Simulation summary

Task: estimate the r2SCAN+D3(BJ) result for tungsten molybdenum rhenium sulfide (WMo2ReS8) (Cm, no. 8) ([010] axis strained uniaxially by -3%).
Answer: electronic density of states near the Fermi level (within about 0.4 eV) 0.205 states/eV per atom, strain energy 9.703 meV per atom and uniaxial stress (tension positive) -6.111 GPa

Task: estimate the BLYP result for Co2Pt2SiGe (Pm, no. 6).
Answer: electronic density of states near the Fermi level (within about 0.4 eV) 0.674 states/eV per atom, near-E_F spin polarization -32.14 % and maximum local spin moment 0.819 Bohr magnetons

Q: What does DFT (PBE) give for NaYIr5Cu5 intermetallic (Cmm2, no. 35)?
A: The electronic density of states near the Fermi level (within about 0.4 eV) is 0.679 states/eV per atom.

Task: estimate the DFT (PBE) result for sodium iron manganese oxide (NaFeMnO4) (Imma, no. 74) (remark: doubtful).
Answer: electronic density of states near the Fermi level (within about 0.4 eV) 0.359 states/eV per atom

Task: estimate the SCAN result for cobalt nickel silicide (Co3NiSi8) (Cmmm, no. 65) (pressurized to 4 GPa).
Answer: electronic density of states near the Fermi level (within about 0.4 eV) 0.256 states/eV per atom

Q: What does AM05 give for CoGe2 (Cmce)?
A: The electronic density of states near the Fermi level (within about 0.4 eV) is 0.408 states/eV per atom.

Task: estimate the DFT-LDA result for lanthanum bismuth antimonide (La2BiSb3) (Aem2, no. 39) (-3% biaxial strain parallel to (001), zero out-of-plane strain) (remark: doubtful).
Answer: electronic density of states near the Fermi level (within about 0.4 eV) 0.404 states/eV per atom

Q: What does r2SCAN meta-GGA give for WSiC2 (P3m1)?
A: The electronic density of states near the Fermi level (within about 0.4 eV) is 0.342 states/eV per atom.